First-principles data

r2SCAN gives CdHg₃Zn₄S₈ (P3m1) a bulk modulus K of 66 GPa.
SevenNet-l3i5 (machine-learned potential) gives Sc₂SbS (R-3m) a bulk modulus K of 89 GPa.